DFT results

* Rb₂MgCdF₆ (110) (space group Fm3̄m), 9.0-Å-thick slab: r2SCAN+D3(BJ)-ATM surface energy γ 1.03 J/m²
* Mg4HfAg5 (space group P4/mmm), (110) surface, 9.0 Å film: DFT-PBEsol surface energy γ 1.14 J/m²
* Hf₂FeCu (110) (space group P4/mmm), 6.6-Å-thick slab: DFT-PBEsol surface energy γ 1.92 J/m²
* InGa₂AlO₆ (112̄0) (space group R3̄), 10.3-Å-thick slab: HSE03 (remark: doubtful: it includes the strain energy of another functional's geometry) surface energy γ 1.24 J/m²
* Hg₂Zn₃S₄Se (010) (space group Cm), 7.9-Å-thick slab: DFT-HSE06 surface energy γ 0.30 J/m²
* PbCuF₄ (010) (space group C2/m), 11.5-Å-thick slab: DFT-r2SCAN (remark: doubtful: it includes the strain energy of another functional's geometry) surface energy γ 0.68 J/m²
* Hf₆C₅O (010) (space group C2/m), 14.6-Å-thick slab: r2SCAN+D3(BJ)-ATM surface energy γ 4.61 J/m²
* Mg₂Ir₃Zn₆ (001) (space group C2/m), 9.5-Å-thick slab: DFT-PBEsol surface energy γ 1.63 J/m²
* TaCrAlC (112̄0) (space group P6̄m2), 7.4-Å-thick slab: PET-OMat-S (machine-learned potential) surface energy γ 2.47 J/m²
* PtZn₃ (100) (space group Pmmn), 6.5-Å-thick slab: OFR2 (remark: doubtful: it includes the strain energy of another functional's geometry) surface energy γ 1.12 J/m²
* AgZn2GaO4 (space group I-42m), (100) surface, 12.0 Å film: DFT-PBEsol surface energy γ 1.21 J/m²
* MoRu7 (space group P-6m2), (11-20) surface, 6.8 Å film: PET-MAD-S 1.6 (machine-learned potential) surface energy γ 3.33 J/m²
* Ti₂Co₃Si (101̄0) (space group P6₃/mmc), 8.3-Å-thick slab: optB88-vdW (remark: doubtful: it includes the strain energy of another functional's geometry) surface energy γ 2.94 J/m²
* VRuCoGa (space group F-43m), (110) surface, 8.2 Å film: WC (remark: doubtful: it includes the strain energy of another functional's geometry) surface energy γ 2.29 J/m²
* LaNi4Si2 (space group I4/mcm), (101) surface, 12.8 Å film: OFR2 (remark: doubtful: it includes the strain energy of another functional's geometry) surface energy γ 1.66 J/m²
* NbMo4Cr (space group P4/mmm), (110) surface, 8.8 Å film: MACE-MPA-0 (machine-learned potential) surface energy γ 2.62 J/m²